Simulation summary

Q: What does GLLB-SC give for an ultrathin sheet of orthorhombic germanium monosulfide (3 layers) (remark: doubtful)?
A: The directional harmonic mean hole mass ⟨1/m_h*⟩⁻¹ is 2.189 m0.

Task: estimate the r2SCAN result for ordered GaAs₀.₂Sb₀.₈ (space group Cm).
Answer: directional harmonic mean hole mass ⟨1/m_h*⟩⁻¹ 0.058 m0

Task: estimate the PBEsol result for Ga5P2As3 (space group Imm2).
Answer: directional harmonic mean hole mass ⟨1/m_h*⟩⁻¹ 0.136 m0, VRH shear modulus G 47.17 GPa, E_Hill 117.0 GPa, Poisson's ratio (Voigt–Reuss–Hill average) 0.241 and empirically estimated Vickers hardness 7.123 GPa

Q: What does r²SCAN+D3(BJ)-ATM give for ordered MgSn₀.₅Si₀.₅N₂ (space group P2₁) (remark: doubtful)?
A: The directional harmonic mean hole mass ⟨1/m_h*⟩⁻¹ is 1.856 m0.

Q: What does optB88-vdW give for an ultrathin sheet of HfSSe (space group C2/m) (3 layers)?
A: The directional harmonic mean hole mass ⟨1/m_h*⟩⁻¹ is 0.209 m0.

Q: What does PBEsol give for ordered Sn₀.₅Ge₀.₅SSe (space group C2) (remark: doubtful)?
A: The directional harmonic mean hole mass ⟨1/m_h*⟩⁻¹ is 0.706 m0.

Q: What does LDA give for Pb5SnO6 (space group Pm)?
A: The directional harmonic mean hole mass ⟨1/m_h*⟩⁻¹ is 1.540 m0.

Task: estimate the LDA (VWN) result for an ultrathin sheet of ordered MoSe₀.₅S₀.₅Te.
Answer: directional harmonic mean hole mass ⟨1/m_h*⟩⁻¹ 2.360 m0

Q: What does rev-vdW-DF2 give for an ultrathin sheet of alpha-molybdenum ditelluride (3 layers) (remark: doubtful: two programs disagree under rev-vdW-DF2)?
A: The directional harmonic mean hole mass ⟨1/m_h*⟩⁻¹ is 1.669 m0.

Task: estimate the LDA result for an ultrathin sheet of lead oxalate (PbC₂O₄) (space group P-1) (2 layers).
Answer: directional harmonic mean hole mass ⟨1/m_h*⟩⁻¹ 1.953 m0

Task: estimate the PBE result for Ni₂SiTeY₂ (space group R3m).
Answer: directional harmonic mean hole mass ⟨1/m_h*⟩⁻¹ 0.343 m0

Q: What does r²SCAN+rVV10 give for an ultrathin sheet of Janus SSeSn (1 layer)?
A: The directional harmonic mean hole mass ⟨1/m_h*⟩⁻¹ is 0.383 m0.